First-principles data

compound & case & method & remark & transition-state level on the energy profile, with the gas-phase reactant as zero [eV] \\
\hline
CH$_3$CH(CH$_3$)OH* → CH$_3$C(CH$_3$)OH* + H* on Ru(0001) at a p-cymene precoverage of 0.6 nm⁻² & 1.59 nm² cell, cymene: p-cymene & r²SCAN+rVV10//rev-vdW-DF2 & the same calculation in rev-vdW-DF2 missed its lab check on clean surfaces' barriers; any barrier to entering the layer is left out & -0.20 \\